DFT results

the aqueous cleavage of the Si-N bond of SiCl(OH)2-NHSiH3 (a cluster model of nitride with leftover Cl) by H3PO4 with H3O⁺, 3 further explicit waters, etchant at 1 mol/L, its parts already together, associative path
functional: ωB97M-V/SMD//B3LYP-D4
remark: this method missed its lab check; ωB97M-V's Si-N barriers are far below those from measured etch rates
Gibbs energy barrier at 25 °C (largest rise from the reactants or any minimum reached first): 32.8 kJ/mol
log10 of the Eyring rate per bond in s⁻¹ (25 °C, 1 mol/L of preassociated etchant): 7.0

H3PO4-induced splitting of Si(OSiH3)(OH)2-OSiH3 (SiO2 model cluster) at its Si–O bond under aqueous conditions, 1 M etchant, 2 more waters treated explicitly, associative channel
functional: ωB97M-V/SMD//B3LYP-D4
remark: this method missed its lab check
electronic energy of the product complex relative to the separated reactants: -33.9 kJ/mol

P substituting for Ir at the coincidence interface of IrAl(110) with O-terminated α-quartz SiO2(0001), most stable site, one solute atom per 1.27 nm², matched at 10:6 surface cells, rotated by 0°, SiO2 strained by 1.4% and -0.6%
functional: r2SCAN meta-GGA
remark: an idealized interface, with no sites tried inside the SiO2; the partner has distorted; the host has moments that may be an artifact
shortest P-Ir distance from the solute: 2.45 Å
shortest P-Al distance from the solute: 2.96 Å
Bader charge of the P solute: -0.07 e
Voronoi volume of the P solute: 17.7 Å³

the reaction Ru(CH2CHCHCH2)(PhEt)* → Ru(cyclo[C(CHCH3)CHCHCHCHCH])(CH2CHCHCH2)* + H* on Ru(0001) precovered with 10.1 H per nm², 1.59 nm² cell, PhEt: ethylbenzene
functional: optB88-vdW//rev-vdW-DF2
remark: the same calculation in rev-vdW-DF2 missed its lab check on clean surfaces' barriers; an adsorbate's ring lies on the surface, and has nearly left its metal; the search may have missed a lower arrangement of the layer
activation barrier from the adsorbed reactant: 0.56 eV

amorphous Ga2O3 (a-Ga2O3), O atom (neighbours Ga at 1.88 Å (which has 4 O), Ga at 1.91 Å (4 O), Ga at 2.20 Å (5 O), Ga at 2.20 Å (6 O); 3.96 Å from the defect) at an O vacancy holding one H (charge +1; as H on metal; the missing O was bonded to 3 Ga; nearest metals Ga at 1.8 Å, Ga at 2.1 Å, Ga at 2.4 Å, Ga at 3.2 Å and Ga at 3.5 Å)
functional: r2SCAN meta-GGA
remark: not checked against measurements; a learned potential made the glass; without the cell's charged background, about 0.2 eV higher per unit of positive charge; with the core hole its sign may differ
initial-state O 1s binding-energy shift (relative to its element's mean in the defect-free film): 0.60 eV
initial-state O 1s binding-energy shift (relative to the same atom without the defect): 0.90 eV

adsorbate-free GaSb(110), etch step Br2(g) → 2 Br (each on 1 Ga) (Br2 breaking its Br-Br bond), lateral cell size: 1.58 nm²
functional: rev-vdW-DF2//r2SCAN+rVV10
remark: not checked against measurements
reaction energy (from the separated reactants to the product): -2.72 eV

clean SrO-terminated tetragonal SrTiO3(001) surface after substitution of 7.4 O nm⁻² by 2 F each, reaction O(surface) + 2 HF(g) → 2 F(surface) + H2O(g), in-plane supercell area: 1.21 nm2
functional: HSE06//r2SCAN+rVV10
remark: not checked against measurements; a rebuilt layer, which a real surface needn't reach
mean reaction energy (from zero up to this coverage): -2.37 eV
mean reaction energy (from 5.0 per nm² up to this coverage): -1.93 eV

in-plane W diffusion along the coincidence interface between Ir(111) and Si-terminated 3C-SiC(111), periodic interface cell with 4:3 surface cells, 30° between the lattices, SiC strain 1.9% × 1.9%
functional: RPBE
remark: the same calculation in r2SCAN missed its lab check; an idealized interface
activation energy including any defect formation (along [-101]): 4.14 eV
activation energy including any defect formation (along [1-21]): 4.14 eV
activation energy in the easiest direction minus the bulk's: -0.44 eV
activation energy in the easiest direction minus the bulk's, plus the segregation energy: -0.50 eV

interstitial Ir in amorphous La2Hf2O7, charge state +1, averaged over cells
functional: HSE06 on r2SCAN geometries
remark: not checked against measurements; a learned potential made the glass; a lower path may be missing
barrier to migrate 10 Å from its lowest site: 2.75 eV

diamond cubic elemental silicon (Fd-3m), Sb_Si-Se_Si associate, charge 0, spin 1/2, about C3v symmetry, nucleus: Si with 4 Si at 2.34 to 2.36 Å, 5.79 Å from the atom with the most spin, mean of 3 alike
functional: PBEsol on HSE06 geometries
remark: probably depends on the cell's size; the isotropic part lacks core polarization
isotropic ²⁹Si hyperfine coupling a: -21.2 MHz
axial ²⁹Si hyperfine coupling b (A∥ = a + 2b): -0.48 MHz

zirconium(IV) carbide (ZrC) (Fm-3m), V_Zr⁰, chemical-potential range limited by precipitation of the pure elements or by vacancies forming spontaneously, without other compounds as competing phases
functional: r2SCAN meta-GGA
remark: not checked against measurements; a lower resting form isn't counted; the vacancy reconstructs
formation energy (Zr-rich): 7.27 eV
formation energy (C-rich): 6.13 eV

rutile TiO2 (P42/mnm), Mg on Ti's site next to interstitial H, charge 0, spin 1/2, about C1 symmetry, nucleus: O with 3 Ti at 1.93 to 1.98 Å, 2.69 Å from the atom with the most spin
functional: DD-PBE0 on HSE06 geometries
remark: this charge is never the stable one
isotropic ¹⁷O hyperfine coupling a: -3.75 MHz
axial ¹⁷O hyperfine coupling b (A∥ = a + 2b): -5.00 MHz
quadrupole coupling eQVzz/h of ¹⁷O: 1.43 MHz
net spin on the atom (in its Voronoi cell): 0.028 electrons